Simulation summary

compound & space group & case & theory & remark & result \\
\hline
monoclinic Mg$_3$ZnO$_4$ & C2/m, monoclinic & -1.2% (001) biaxial strain & PET-OMAD-S+D3(BJ) (machine-learned potential) & - & ΔE vs. the undeformed cell 3.101 meV per atom; mean biaxial stress (tension positive) -4.535 GPa \\
trigonal GaAl$_2$N$_3$ & P$\bar{3}$m1, trigonal & (0001) in-plane biaxial strain of +2.4%, no out-of-plane cell relaxation & PBE & - & ΔE vs. the undeformed cell 19.63 meV per atom; mean biaxial stress (tension positive) 14.18 GPa \\
bromellite (beryllia) & - & uniaxial strain ε = -1.6% along [0001] & PBEsol+D3(BJ) & - & ΔE vs. the undeformed cell 2.527 meV per atom; uniaxial stress σ (positive in tension) -7.179 GPa \\
orthorhombic TlGaSeTe & Fmmm, orthorhombic & uniaxial strain ε = +1% along [100] & PET-OMat-S (machine-learned potential) & - & ΔE vs. the undeformed cell 0.588 meV per atom; uniaxial stress σ (positive in tension) 0.628 GPa \\
benitoite-type barium zirconium silicate & - & -4.5% (0001) biaxial strain & PET-MAD-S 1.6+D3(BJ) (machine-learned potential) & - & ΔE vs. the undeformed cell 31.13 meV per atom; mean biaxial stress (tension positive) -8.160 GPa \\
wurtzite cadmium selenide & - & uniaxial strain ε = +2% along [0001] & PET-OMAD-S+D3(BJ) (machine-learned potential) & - & ΔE vs. the undeformed cell 1.963 meV per atom; uniaxial stress σ (positive in tension) 1.177 GPa \\
hexagonal InAlO$_3$ & P6$_3$/mmc, hexagonal & (10$\bar{1}$0) in-plane biaxial strain of +2%, no out-of-plane cell relaxation & PET-OMAD-S (machine-learned potential) & - & ΔE vs. the undeformed cell 11.28 meV per atom; mean biaxial stress (tension positive) 7.897 GPa \\
monoclinic Ta$_3$W$_2$Ru$_5$ & P2/m, monoclinic & +1% (001) biaxial strain & PBE & doubtful & ΔE vs. the undeformed cell 3.234 meV per atom \\
zinc aluminate spinel & - & uniaxial strain ε = +2.25% along [111] & SevenNet-l3i5 (machine-learned potential) & - & ΔE vs. the undeformed cell 4.913 meV per atom; uniaxial stress σ (positive in tension) 7.184 GPa \\
trigonal GaAlAs$_2$ & P3m1, trigonal & (0001) in-plane biaxial strain of +3.6%, no out-of-plane cell relaxation & GFN1-xTB (tight binding) & - & ΔE vs. the undeformed cell 23.90 meV per atom; mean biaxial stress (tension positive) 4.216 GPa \\
trigonal B$_2$NP & P3m1, trigonal & uniaxial strain ε = +2% along [0001] & GFN1-xTB (tight binding) & - & ΔE vs. the undeformed cell 6.411 meV per atom; uniaxial stress σ (positive in tension) 11.29 GPa \\
rhombohedral LaLuAl$_2$O$_6$ & R3, rhombohedral & (0001) in-plane biaxial strain of +1%, no out-of-plane cell relaxation & CHGNet 0.3.0 (machine-learned potential) & - & ΔE vs. the undeformed cell 2.971 meV per atom; mean biaxial stress (tension positive) 4.417 GPa \\
trigonal HgZnSe$_2$ & P3m1, trigonal & +0.8% (10$\bar{1}$0) biaxial strain & MACE-MPA-0 (machine-learned potential) & - & ΔE vs. the undeformed cell 0.808 meV per atom; mean biaxial stress (tension positive) 0.594 GPa \\
cubic Tl$_2$TeCl$_6$ & Fm$\bar{3}$m, cubic & -0.75% (001) biaxial strain & LDA & - & ΔE vs. the undeformed cell 0.564 meV per atom; mean biaxial stress (tension positive) -0.311 GPa \\
tetragonal Si$_2$CGe & P$\bar{4}$m2, tetragonal & uniaxial strain ε = -1% along [110] & PBE & - & ΔE vs. the undeformed cell 0.846 meV per atom; uniaxial stress σ (positive in tension) -1.626 GPa \\
monoclinic AlB$_5$P$_6$ & Cm, monoclinic & +1.6% [100] uniaxial strain, lateral dimensions fixed & PET-OMat-S (machine-learned potential) & - & ΔE vs. the undeformed cell 2.871 meV per atom; uniaxial stress σ (positive in tension) 4.365 GPa \\